Ni$_2$LuSi$_2$ [I4/mmm, no. 139] | r²SCAN | formation energy: -0.84 eV/atom
BaB$_2$Se$_4$ [Cccm, no. 66] | r²SCAN+rVV10 | formation energy: -0.85 eV/atom